DFT results

Q: What does DFT-r2SCAN give for interstitial H near the a-Al2O3/a-SiO2 interface (1.5 Å into the amorphous Al2O3 from interface 1, bonded to 1 O at charge +1, bonded to 2 Al at charge -1) (remark: one site in one model; a metastable level in HSE06; the H stays a proton, with its electrons on the stack's own atoms; its depth differs with its charge; the same calculation in HSE06 missed its lab check)?
A: The ε(0/-1) − E_VBM, a-Al2O3 is 1.41 eV.